a-SiO2-Al2O3-ZrO2 (17.6 mol% Al2O3 and 14.1 mol% ZrO2, balance SiO2) was studied in r²SCAN with HSE06's shift (remark: a learned potential made the glass), where its calculated Tauc-plot optical bandgap equals 5.70 eV and its n(633 nm) equals 1.569. Within r²SCAN with HSE06's shift, a-S48Ge32Te20 (remark: a learned potential made the glass) is found to have a n(1550 nm) of 2.618.